First-principles data

We ran DFT-PBEsol on Sr2PdSn3 (space group Cm, no. 8) and found that its mean bond length between the Pd site and its 4 nearest neighbours is 2.737 Å.